Simulation summary

When PbSrZr2O6 (space group Pmm2) is calculated with MACE-MPA-0+D3(BJ) (machine-learned potential), the Hill-averaged shear modulus G_H is 56.30 GPa, the Hill Young's modulus E_H is 148.6 GPa, the Hill-averaged Poisson ratio is 0.320, the longitudinal acoustic velocity (polycrystalline average) is 5.746 km s⁻¹, the transverse elastic wave velocity in the polycrystal is 2.956 km s⁻¹ and the Debye temperature from elastic wave velocities is 401.6 K.

We ran DFT-PBE on GeSn5N8 (space group Pm, No. 6) and found that its Hill-averaged shear modulus G_H is 35.32 GPa, its Hill Young's modulus E_H is 92.82 GPa, its Hill-averaged Poisson ratio is 0.314, its empirical-model Hv is 5.334 GPa, its longitudinal acoustic velocity (polycrystalline average) is 4.785 km s⁻¹ and its transverse elastic wave velocity in the polycrystal is 2.492 km s⁻¹.